At the GGA-PBE level, the tetragonal diplatinum silicide(100) surface (t_film = 3.9 Å) (remark: doubtful) shows a mean density of states in a window of roughly ±0.2 eV centred on E_F of 0.431 states/eV per atom.
According to GGA-PBE, Pb2AlTaO6 (space group P4/mmm) has an a of 3.987 angstrom and a unit-cell parameter c of 7.907 angstrom.
According to r2SCAN meta-GGA, the TaSi2C2Sn(11-20) surface (space group P3m1) (t_film = 9.3 Å) has a surface energy σ of 1.57 J m⁻².
At the r2SCAN+D3(BJ) level, a neutral H interstitial defect (H_i) in antimony telluride (space group R-3m) (Sb-rich environment, 35 atoms per supercell) (remark: doubtful: it includes the strain energy of another functional's geometry) shows an E_form of 1.20 eV.
At the r2SCAN meta-GGA level, In2AlGa5As8 (space group Cm) shows a directionally averaged hole effective mass (harmonic mean) of 0.112 m0 and a mixing energy relative to InGa3As4 and InAl3As4 in the Amm2 structure of 0.852 meV/atom.
At the GGA-PBEsol level, GdAlO3 (space group C2/m) shows a formation energy from the elements of -3.31 eV atom⁻¹. When GdAlO3 (perovskite, Pnma) is measured, the formation enthalpy is -1785 kJ/mol, or -3.7001 eV/atom (298 K).
At the MACE-MPA-0 (machine-learned potential) level, the Cr3S4-type triiron tetraselenide(010) surface (t_film = 6.8 Å) shows a surface energy σ of 0.48 J m⁻².
According to GGA-PBEsol, an As atom occupying a S lattice site (AsS) in a sheet of ordered AlSe0.5S0.5 (substituted fraction x = 1/8) has an electron affinity χ of 5.19 eV.